First-principles data

DFT-LDA predicts that a (010) slab of ScAsTe [Pnma] (thickness t = 9.7 Å) has a work function of 4.7 eV.